(110) ZrCr2 surface [I41/amd, No. 141], Zr termination above 2 Cr and, on the other side, 2 Cr termination above Zr by r2SCAN -> surface energy averaged over both terminations 2.08 J/m2, directionally averaged mean tensile surface stress f 0.8 N/m
(110) Tl4S3 surface [P21/c, No. 14], 3 Tl termination above TlS2, from the bulk band edges by HSE06 -> ionization potential 4.75 eV
BaTe3 [P-421m], Br on Te's site, site 4e at 0.2 0.7 0.5 by r²SCAN+rVV10 with HSE06 band edges -> unpaired electron count at charge +1 0.00, unpaired electron count at charge 0 1, unpaired electron count at charge -1 0.00
black P [Cmce, No. 64], Mn as a dilute alloying solute by r²SCAN+rVV10 (remark: it replaces P) -> dissolution energy from the elemental solute 0.68 eV, E_sol at the solubility limit 2.55 eV, ΔV -1.3 Å³ per solute atom, magnetic moment of the solute atom 3.9 μ_B